formula	system	method	remark	transition level above valence band of 4H-SiC (-1/-2) [eV]	transition level above valence band of 4H-SiC (-2/-3) [eV]
V_Si near the SiO₂/4H-SiC(112̄0) interface	6.8 Å into the 4H-SiC from interface 1, at a site bonded to 4 C	r2SCAN	one site in one model; the same calculation in HSE06 missed its lab check	2.10	2.50